crystal; space group; case; functional; N(E) within ~0.2 eV of EF [states/eV per atom]
Zr5Al2C3; No. 166; under uniaxial strain of -2.4% in the [0001] direction; optB88-vdW; 0.289